Calculated properties

compound, theory, remark, heat of reaction ΔH at 298 K [kJ mol⁻¹]
protolytic elimination of HCl from WO(OH)2Cl2 + H2O to form WO(OH)3Cl in the gas phase, r²SCAN-D4//ωB97X-D3(BJ), the same calculation in ωB97M-V missed its lab check on transition metals' reaction enthalpies, 12.5